First-principles data

At the mBJ level, tetragonal SnZn15Hg8Mg8Se32 (P-4, tetragonal) shows a calculated mBJ band gap of 1.08 eV. At the r2SCAN level, tetragonal Cu6ThSi2 (P4/mmm, tetragonal) shows a bulk modulus B of 144 GPa.